Calculated properties

amorphous indium gallium zinc oxide with an atomic ratio of In:Ga:Zn = 1:1:4, Zn atom (bonded to 4 O; 3.60 Å from the defect) at an O vacancy (charge 0; the missing O was bonded to 2 Ga and 1 Zn; nearest metals Ga at 1.4 Å, Ga at 1.6 Å, Zn at 1.7 Å, Ga at 3.1 Å and Ga at 3.5 Å) by r2SCAN meta-GGA (remark: such values missed their lab check; a learned potential made the glass) → ⁶⁷Zn C_Q -13.7 MHz, η$_Q$ 0.30
a-HfO$_2$ surface, OH coverage 6.7 nm⁻², etch step *Hf + *OH + HF(g) → *Hf-F + H2O(g) (HF turning OH into H2O), 1.19 nm² cell by r2SCAN+rVV10 (remark: one patch of a glass that a learned potential made; other bonds change too) → zero-point correction to the activation barrier (from an intermediate) -0.02 eV, zero-point energy correction to the transition-state energy, relative to the separated reactants 0.08 eV, zero-point vibrational energy correction to the overall reaction energy, separated reactants to separated products 0.00 eV
gas-phase abstraction Ru(EtCp)2 + H → Ru(cyclo[C(CHCH3)CHCHCHCH])(EtCp) + H2 by transition-state theory with Eckart tunneling on PBE0-D3(BJ)//ωB97X-D3(BJ) (remark: not checked against measurements) → log10 of the high-pressure-limit rate constant (cm³ molecule⁻¹ s⁻¹) at 100 °C -12.1, log10 of the high-pressure-limit rate constant (cm³ molecule⁻¹ s⁻¹) at 200 °C -11.8, log10 of the high-pressure-limit rate constant (cm³ molecule⁻¹ s⁻¹) at 300 °C -11.6, log10 of the high-pressure-limit rate constant (cm³ molecule⁻¹ s⁻¹) at 400 °C -11.4
low-density a-InGaZnO$_4$ model with ρ = 5.53 g·cm⁻³, O atom (bonded to 1 In, 1 Ga and 1 Zn; to 2 In, 1 Ga and 1 Zn without the defect; 3.38 Å from the defect) at an O vacancy holding one H (charge -1; as H on metal; the missing O was bonded to 3 In and 1 Ga; nearest metals Zn at 1.4 Å, In at 1.8 Å, In at 2.3 Å, Ga at 3.0 Å and Ga at 3.5 Å) by r2SCAN meta-GGA (remark: such values missed their lab check; a learned potential made the glass; metals trap two of the electrons, and in HSE06 such forms are almost never as stable as charge +1; includes a lasting rearrangement of the glass; the sign means little, as η is near 1) → ¹⁷O quadrupole coupling constant (C_Q) 3.44 MHz, η$_Q$ 0.92
Ta(CH$_3$)$_3$Cl* → Ta(CH$_3$)$_3$* + Cl* on the Si-terminated TaSi$_2$(10$\bar{1}$2) surface by harmonic transition-state theory on RPBE//rev-vdW-DF2 → log10 of the forward rate coefficient in s⁻¹ at 200 °C 4.4, log10 of the forward rate coefficient in s⁻¹ at 300 °C 5.7, log10 of the forward rate coefficient in s⁻¹ at 400 °C 6.5
gaseous Al(NH2)2(NMe2) by PBE0-D3(BJ) → molecular dipole moment 0.41 D, orbital energy of the HOMO -5.96 eV, calculated frontier orbital energy gap 5.48 eV, zero-point vibrational correction 349.5 kJ mol⁻¹, absolute entropy at 298 K (standard state) 397 J/(mol K), harmonic wavenumber of the strongest infrared band 317 1/cm
low quartz (SiO$_2$), Pt$_{i}$ center, net spin 0 μB at charge +2 and 1 μB at charge +1 by HSE06 hybrid DFT → ε(2+/+) − E$_v$ 1.92 eV, E$_c$ − ε(2+/+) 5.90 eV
the reaction SiH3SiH* → SiH3* + SiH* on Co/Si-terminated CoSi(100) by optB88-vdW//rev-vdW-DF2 (remark: the same calculation in rev-vdW-DF2 missed its lab check) → activation energy from the adsorbed reactant 0.37 eV
FeAl (1 0 0) surface in Pm$\bar{3}$m, 17.0 Å slab, cut between atomic planes 1.42 Å apart, with Fe outermost on one side and Al on the other, reconstructed in a cell of 2.84 × 5.68 Å by r2SCAN meta-GGA (remark: a lower, probably false magnetic state was set aside) → electron work function (on the side cut with Fe outermost) 4.2 eV, electron work function (on the side cut with Al outermost) 3.1 eV
the gas-phase dissociative electron attachment e⁻ + MoCl2(NH2) → MoCl(NH2)⁻ + Cl by CCSD(T)//ωB97X-D3(BJ) (remark: not checked against measurements; a ground state's spin is unsure) → 0 K thermochemical threshold energy 2.96 eV
Si substituting for Al at the coincidence interface of NiAl(110) with bcc Ta(110), one solute atom per 0.70 nm², matched at 2:3 surface cells, rotated by 0°, Ta strained by 0.1% and 0.1% by r2SCAN meta-GGA (remark: not checked against measurements; an idealized interface, with no sites tried inside the Ta; the conductor would break within itself first) → free-surface segregation energy from a substitutional site in bulk NiAl (negative if bound), solute on the NiAl fracture surface -0.28 eV
an adlayer of atomic Al on Ru(0001), 1.02 nm² cell by rev-vdW-DF2 → WF at 1.0 per nm² 4.90 eV, mean atoms-in-molecules (Bader) net charge per adsorbate at 1.0 per square nanometre 1.02 e, WF at 9.8 per nm² 4.57 eV, mean atoms-in-molecules (Bader) net charge per adsorbate at 9.8 per square nanometre 0.82 e, WF at 11.8 per nm² 4.60 eV, mean atoms-in-molecules (Bader) net charge per adsorbate at 11.8 per square nanometre 0.79 e
CoSi2 in Fm-3m, free-standing 1.32 nm diameter [110] nanowire, 41 atoms per repeat, as Co14Si27, 300 K, current along the wire, by projection on atomic spheres by r2SCAN meta-GGA (remark: magnetic here, unlike the bulk, perhaps spuriously; functionals differ widely on its moments; its moments gain little, and may vanish with more k-points; another spin state competes) → fraction of the ballistic conductance carried by undercoordinated atoms 79.0 %
gas-phase ion-pair formation e⁻ + GaMeF2 → GaF2⁻ + CH3⁺ + e⁻ by CCSD(T)//ωB97X-D3(BJ) (remark: not checked against measurements) → 0 K thermochemical threshold energy 10.28 eV
CH3C(CH2)OH adsorbed on Rh(111) by detailed balance with unit sticking on r2SCAN+rVV10//rev-vdW-DF2 (remark: the same calculation in rev-vdW-DF2 missed its lab check on binding energies; the slab's lower magnetic state isn't used) → log10(k$_d$/s⁻¹) for desorption at 200 °C 0.9, log10(k$_d$/s⁻¹) for desorption at 300 °C 3.8, log10(k$_d$/s⁻¹) for desorption at 400 °C 5.9
amorphous Ga2O3, O atom (bonded to 3 Ga; to 4 Ga without the defect; 3.00 Å from the defect) at an O vacancy (charge 0; the missing O was bonded to 3 Ga; nearest metals Ga at 1.6 Å, Ga at 1.6 Å, Ga at 3.0 Å, Ga at 3.1 Å and Ga at 3.8 Å) by r2SCAN meta-GGA (remark: such values missed their lab check; a learned potential made the glass) → ¹⁷O quadrupole coupling constant (C_Q) 5.24 MHz, η$_Q$ 0.41